wurtzite GaN (space group P63mc), B on Ga's site next to Ca on Ga's site, charge 0, Cs symmetry
functional: RPBE at r²SCAN's lattice
shortest B–N bond length at the defect: 1.453 angstrom

2H-AlN, Mg_Al–B_Al center, defect charge -1, C1 point symmetry
functional: r2SCAN
shortest B–N bond length at the defect: 1.586 angstrom
total spin magnetic moment: 0 Bohr magnetons